Compound & Space group & System & Method & Remark & Classical barrier for hole capture at charge state -1 (configuration-coordinate diagram) [eV] \\
\hline
hafnium oxide & Pca2$_{1}$ & magnesium substituting for hafnium (MgHf), N↑ − N↓ equivalent to 0 μB at q = 0 and 1 μB at q = -1 & hybrid DFT (HSE06) & one charge is never the lowest (negative U); the carrier changes its orbital on the way; one vibration describes it poorly; such barriers missed their lab check, and real ones can be far lower & 0.46 \\